First-principles data

According to PBE+SOC, gamma-TiCu in P4/nmm has a density of states within about 0.2 eV of the Fermi level of 0.603 states/eV per atom and a mean Fermi velocity of 3.914 10⁵ m/s.